KHf3Te6 [P-3m1] by r²SCAN => plasma frequency along the a axis 2.90 eV, ħω_p,b 2.90 eV, plasma energy along the c direction 0.26 eV
BaIn [Cmcm] by r2SCAN+rVV10 => plasma frequency along the a axis 0.33 eV, ħω_p,b 0.45 eV, plasma energy along the c direction 0.38 eV, largest principal plasma frequency 0.45 eV
Pd5Te [C2/m] by r2SCAN+rVV10 => plasma frequency along the a axis 3.53 eV, ħω_p,b 3.91 eV, plasma energy along the c direction 2.95 eV, largest principal plasma frequency 3.91 eV
Sn4S5 [I4/m] by r2SCAN+rVV10 => plasma frequency along the a axis 3.16 eV, ħω_p,b 3.16 eV, plasma energy along the c direction 3.97 eV, largest principal plasma frequency 3.97 eV
Sc3Pt2 [P-3m1] by r2SCAN+rVV10 => plasma frequency along the a axis 3.84 eV, ħω_p,b 3.84 eV, plasma energy along the c direction 4.15 eV, largest principal plasma frequency 4.15 eV
Hf3CS3 [P2_1/m] by r2SCAN+rVV10 => plasma frequency along the a axis 1.18 eV, ħω_p,b 3.80 eV, plasma energy along the c direction 1.38 eV, largest principal plasma frequency 3.80 eV
hexagonal BaTiS3 [P6_3/mmc] by r2SCAN+rVV10 => plasma frequency along the a axis 0.53 eV, ħω_p,b 0.53 eV, plasma energy along the c direction 0.60 eV, largest principal plasma frequency 0.60 eV
Nb3Cu2 [I4/mmm] by r2SCAN+rVV10 => plasma frequency along the a axis 5.28 eV, ħω_p,b 5.28 eV, plasma energy along the c direction 4.36 eV, largest principal plasma frequency 5.28 eV
Ge2AsTe4 [C2/m] by r2SCAN+rVV10 => plasma frequency along the a axis 3.66 eV, ħω_p,b 3.31 eV, plasma energy along the c direction 2.98 eV, largest principal plasma frequency 3.69 eV
Bi3Sb2Te2 [C2/m] by r2SCAN+rVV10 => plasma frequency along the a axis 3.23 eV, ħω_p,b 1.66 eV, plasma energy along the c direction 3.41 eV, largest principal plasma frequency 3.55 eV
CaSn2As2 [R-3m] by r2SCAN+rVV10 => plasma frequency along the a axis 1.03 eV, ħω_p,b 1.03 eV, plasma energy along the c direction 0.80 eV, largest principal plasma frequency 1.03 eV
BiSn3Te4 [R-3m] by r2SCAN+rVV10 => plasma frequency along the a axis 5.06 eV, ħω_p,b 5.06 eV, plasma energy along the c direction 3.34 eV, largest principal plasma frequency 5.06 eV
Cs2HgAlBr6 [Fm-3m] by r2SCAN+rVV10 => plasma frequency along the a axis 2.06 eV, ħω_p,b 2.06 eV, plasma energy along the c direction 2.06 eV, largest principal plasma frequency 2.06 eV
Rh3Tl2S2 [R-3m] by r2SCAN+rVV10 => plasma frequency along the a axis 2.90 eV, ħω_p,b 2.90 eV, plasma energy along the c direction 3.18 eV, largest principal plasma frequency 3.18 eV
In4Se [I4/m] by r2SCAN+rVV10 => plasma frequency along the a axis 5.74 eV, ħω_p,b 5.74 eV, plasma energy along the c direction 7.04 eV, largest principal plasma frequency 7.04 eV
Li2Pd [P6/mmm] by r2SCAN+rVV10 => plasma frequency along the a axis 4.67 eV, ħω_p,b 4.67 eV, plasma energy along the c direction 8.17 eV, largest principal plasma frequency 8.17 eV